| Compound | Symmetry | Functional | Formation energy [eV/atom] |
|---|---|---|---|
| Li1 Pt2 | P-3m1, #164 | r2SCAN+D4 | -0.38 |